DFT results

ScZr4Pt5Sn5 in R3m was studied in DFT (r2SCAN), where its resistivity times mean free path along worst axis equals 115 ×10⁻¹⁶ Ω m². Y2Ni3P4 in P-4m2 was studied in DFT (r2SCAN), where its formation energy equals -1.13 eV per atom.